DFT results

Formula	Space group	System	Functional	Result
NiHfSi₃	P2/m, monoclinic	-	HSE06	ΔEf -0.6 eV/atom
C₃H₆N₈	P1̄, triclinic	at p = 1 GPa	DD-RSH-CAM	calculated Eg 7.0 eV
RbIrS2	P63/mmc	-	HSE06	calculated minimum direct band gap 2.405 eV; directionally averaged hole effective mass (harmonic mean) 0.881 mₑ; polycrystalline shear modulus in the Voigt-Reuss-Hill approximation 43.56 GPa; VRH Young's modulus 109.9 GPa; second-order elastic constant C11 174.6 GPa; second-order elastic constant C12 60.45 GPa
Li₃N	P6/mmm, hexagonal	biaxially strained by +2.4% in the (0001) plane	PBEsol	directionally averaged hole effective mass (harmonic mean) 1.350 mₑ; E_strained − E_unstrained 4.834 meV per atom; ⟨σ∥⟩ (tension positive) 3.368 GPa
Mo₄V₃	I4/mmm, tetragonal	biaxially strained by +1.5% in the (110) plane	PET-OMAD-S (machine-learned potential)	E_strained − E_unstrained 5.201 meV per atom; ⟨σ∥⟩ (tension positive) 3.820 GPa
Cu₂SrGeS₄	P3₂21, trigonal	uniaxial [112̄0] strain of +3%	PBEsol	E_strained − E_unstrained 4.110 meV per atom; uniaxial stress σ (positive in tension) 2.366 GPa
ZnAl4As4S	R3m	-	DSH	calculated minimum direct band gap 2.527 eV
ZrTiO₄	C2/m, monoclinic	-	PBEsol	atomic volume 13 Å³/atom